Simulation summary

Compound & Case & Method & Remark & Result \\
\hline
a-GaZnO (Ga:Zn = 5:1) & Ga atom (neighbours O at 1.90, 1.92, 2.00 and 2.00 Å; H at 1.61 Å; nearest metal Ga at 2.93 Å; 1.61 Å from the defect) at an O vacancy with one H 2.1 Å away (charge -1; as H on metal; the missing O was bonded to 3 Ga; the metals nearest to the vacant site are Ga at 1.5 Å, Ga at 1.6 Å, Ga at 2.1 Å, Ga at 3.2 Å and Zn at 3.3 Å) & LAK on r2SCAN geometries & such values missed their lab check; a learned potential made the glass; metals trap two of the electrons & ⁷¹Ga quadrupolar coupling constant C_Q -22.4 MHz; EFG asymmetry parameter η 0.87 \\
a-GaZnO (Ga:Zn = 2:1) & Ga atom (bonded to 4 O; 3.00 Å from the defect) at interstitial H (charge +1; as a hydroxyl; nearest metals Ga at 2.4 Å, Zn at 2.5 Å, Zn at 2.6 Å, Ga at 2.7 Å and Ga at 3.0 Å) & r2SCAN meta-GGA & such values missed their lab check; a learned potential made the glass; includes a lasting rearrangement of the glass & ⁷¹Ga quadrupolar coupling constant C_Q -6.7 MHz; EFG asymmetry parameter η 0.78 \\
a-InGaO (In:Ga = 1:5) & Ga atom (bonded to 4 O; 3.37 Å from the defect) at an O vacancy holding two H (charge 0; as two H on metals; the missing O was bonded to 1 In and 2 Ga; nearest metals Ga at 1.6 Å, Ga at 2.1 Å, In at 2.4 Å, Ga at 3.2 Å and Ga at 3.6 Å) & LAK on r2SCAN geometries & such values missed their lab check; a learned potential made the glass & ⁷¹Ga quadrupolar coupling constant C_Q -14.9 MHz \\
amorphous Ga$_{2}$O$_{3}$ (a-Ga$_{2}$O$_{3}$) & Ga atom (bonded to 5 O at 1.81 to 2.02 Å), defect-free, quenched sample 8 & HSE06 on r2SCAN geometries & such values missed their lab check; a learned potential made the glass & ⁷¹Ga quadrupolar coupling constant C_Q -27.3 MHz \\
a-InGaO (In:Ga = 1:2) & Ga atom (bonded to 4 O; to 5 O without the defect; 3.40 Å from the defect) at interstitial H (charge -1; as a hydroxyl; nearest metals Ga at 2.4 Å, Ga at 2.6 Å, In at 2.7 Å, Ga at 2.9 Å and In at 2.9 Å) & HSE06 on r2SCAN geometries & such values missed their lab check; a learned potential made the glass; metals trap two of the electrons, and in HSE06 such forms are almost never as stable as charge +1; includes a lasting rearrangement of the glass & ⁷¹Ga quadrupolar coupling constant C_Q 20.6 MHz \\
In-Ga-Zn oxide (amorphous, 1:4:1 metal atomic ratio) & Ga atom (bonded to 4 O at 1.80 to 1.90 Å) (the higher in coupling of 2 such), defect-free, quenched sample 8 & HSE06 on r2SCAN geometries & such values missed their lab check; a learned potential made the glass & ⁷¹Ga quadrupolar coupling constant C_Q 26.3 MHz \\
a-GaZnO (Ga:Zn = 1:1) & Ga atom (bonded to 3 O; to 4 O without the defect; 1.34 Å from the defect) at an O vacancy with one H 3.9 Å away (charge -1; as H on metal; the missing O was bonded to 3 Ga; the metals nearest to the vacant site are Ga at 1.3 Å, Ga at 1.5 Å, Zn at 1.8 Å, Zn at 3.2 Å and Zn at 3.3 Å) & LAK on r2SCAN geometries & such values missed their lab check; a learned potential made the glass; metals trap two of the electrons & ⁷¹Ga quadrupolar coupling constant C_Q 18.2 MHz \\